Simulation summary

ordered InTe0.5S0.5, free-standing 2D crystal by PBEsol (remark: doubtful) => ionization potential 5.9 eV
BiAlO3 (C2/m), (001) surface, 13.5 Å film by HSE06@PBE => ionization potential 6.2 eV
GeSc2Se2Te2 (Imm2), (010) facet, film thickness 8.7 Å by PBE => ionization potential 4.8 eV
Janus PtSSe (P3m1), sheet, 2 layers by PBE (remark: doubtful) => ionization potential 5.7 eV
CdZnSSe (R3m), (11-20) facet, film thickness 8.2 Å by HSE06@PBE => ionization potential 6.5 eV
BiInSe3, neutral indium antisite on the bismuth site in a sheet, supercell of 35 atoms by PBEsol (remark: doubtful) => ionization potential 5.8 eV
Pb4SnSe5 (R-3m), (11-20) surface, 8.7 Å film by PBE => ionization potential 4.6 eV
Cu2InAlO4 (C2/m), (010) facet, film thickness 6.1 Å by PBEsol => ionization potential 4.8 eV
Ba2ZnMoO6 (Fm-3m), (110) surface, 8.7 Å film by PBEsol => ionization potential 5.2 eV
SnGeSb4Se8, free-standing 2D crystal by r2SCAN => ionization potential 5.2 eV
SiO2, film with its surfaces parallel to the (100) planes, ca. 10 Å thick by PBEsol => ionization potential 8.6 eV
ordered InSe0.5S0.5, arsenic substitutional on selenium in a sheet, on 1 of 8 sublattice sites by WC => ionization potential 5.7 eV